First-principles data

Task: estimate the TPSS result for NaI in Fm-3m.
Answer: harmonic mean of the directional hole effective masses 0.818 m_0

Q: What does PBE give for tetragonal CaMnO3 (remark: doubtful)?
A: The harmonic mean of the directional hole effective masses is 2.781 m_0.

Task: estimate the PBEsol result for the gallium scandium aluminum oxide GaScAl2O6 in R3 ((0001) biaxial strain, ε_∥ = -2.25%, ε_⊥ = 0).
Answer: harmonic mean of the directional hole effective masses 1.581 m_0, strain energy 18.89 meV/atom and half-trace of the in-plane stress tensor (compression negative) -14.03 GPa

Q: What does r2SCAN+rVV10 give for chalcopyrite AgInS2 in I-42d?
A: The harmonic mean of the directional hole effective masses is 0.342 m_0.

Task: estimate the PBEsol result for the barium tin oxide Ba2SnO4 in Pnma.
Answer: harmonic mean of the directional hole effective masses 1.319 m_0

Q: What does LDA give for the lithium gallium sulfide LiGaS2 in P3m1?
A: The harmonic mean of the directional hole effective masses is 0.820 m_0, the Voigt–Reuss–Hill shear modulus is 19.17 GPa, the aggregate Young's modulus Y (VRH) is 50.80 GPa, the elastic stiffness coefficient c11 is 88.79 GPa and the elastic stiffness coefficient c12 is 43.04 GPa.

Task: estimate the vdW-DF-cx result for the tungsten molybdenum oxide WMoO6 in Cmm2 (remark: doubtful).
Answer: harmonic mean of the directional hole effective masses 1.703 m_0

Task: estimate the PBEsol result for the tantalum niobium oxide Ta3NbO10 in Pm.
Answer: harmonic mean of the directional hole effective masses 2.064 m_0

Task: estimate the mBJ result for the lithium copper oxide LiCu7O4 in C2/m (remark: doubtful).
Answer: harmonic mean of the directional hole effective masses 0.678 m_0

Task: estimate the LDA result for the lead zirconium titanium oxide Pb2ZrTiO6 in R3m (ε_biax = +1.6% in the (0001) plane).
Answer: harmonic mean of the directional hole effective masses 0.595 m_0, strain energy 6.282 meV/atom and half-trace of the in-plane stress tensor (compression negative) 4.781 GPa

Q: What does PBEsol give for the indium aluminum gallium phosphide In3AlGa2P6 in P31m?
A: The harmonic mean of the directional hole effective masses is 0.238 m_0, the Voigt–Reuss–Hill shear modulus is 38.46 GPa, the aggregate Young's modulus Y (VRH) is 98.33 GPa, the elastic stiffness coefficient c11 is 127.4 GPa and the elastic stiffness coefficient c12 is 50.49 GPa.

Task: estimate the GLLB-SC result for BaFCl in P4/nmm ((100) biaxial strain, ε_∥ = -1.5%, ε_⊥ = 0).
Answer: harmonic mean of the directional hole effective masses 1.665 m_0

Task: estimate the PBE+D3 result for the lead mercury sulfide PbHg4S5 in Imm2 (ε_biax = -2% in the (100) plane).
Answer: harmonic mean of the directional hole effective masses 1.965 m_0

Task: estimate the LDA result for orthorhombic BaTiO3 (ε_biax = +1.2% in the (001) plane).
Answer: harmonic mean of the directional hole effective masses 1.216 m_0

Task: estimate the PBE result for SnSi2C3 in P3m1.
Answer: harmonic mean of the directional hole effective masses 0.488 m_0, Voigt–Reuss–Hill shear modulus 131.7 GPa, aggregate Young's modulus Y (VRH) 315.5 GPa, elastic stiffness coefficient c11 367.5 GPa and elastic stiffness coefficient c12 83.13 GPa

Task: estimate the r2SCAN+D3(BJ) result for Ga7PAs6 in R3.
Answer: harmonic mean of the directional hole effective masses 0.145 m_0

Q: What does PBEsol give for Tl3B2Ta2NbO12 in Amm2?
A: The harmonic mean of the directional hole effective masses is 1.078 m_0.

Task: estimate the PBEsol result for the barium hafnium titanium oxide Ba3HfTi2O9 in Pmm2 (uniaxial [010] strain of +0.8%) (remark: doubtful).
Answer: harmonic mean of the directional hole effective masses 1.216 m_0

Task: estimate the r2SCAN result for ZrGeSi2O8 in C2/m (ε_biax = +0.8% in the (001) plane).
Answer: harmonic mean of the directional hole effective masses 1.522 m_0, strain energy 1.453 meV/atom and half-trace of the in-plane stress tensor (compression negative) 3.457 GPa

Q: What does PBEsol give for the indium aluminum oxide InAlO3 in R3m?
A: The harmonic mean of the directional hole effective masses is 4.322 m_0.

Task: estimate the PBE result for Sn3SiO8 in Cmmm ((100) biaxial strain, ε_∥ = +3%, ε_⊥ = 0).
Answer: harmonic mean of the directional hole effective masses 1.694 m_0 and half-trace of the in-plane stress tensor (compression negative) 13.33 GPa

Task: estimate the PBE+D3(BJ) result for the indium gallium aluminum phosphide InGaAlP3 in Imm2.
Answer: harmonic mean of the directional hole effective masses 0.228 m_0

Q: What does AM05 give for the barium strontium zirconium oxide BaSrZr2O6 in Amm2 (uniaxial [001] strain of -1.2%)?
A: The harmonic mean of the directional hole effective masses is 1.245 m_0.

Task: estimate the vdW-DF-C09 result for I2O5 in P2_1/c.
Answer: harmonic mean of the directional hole effective masses 4.195 m_0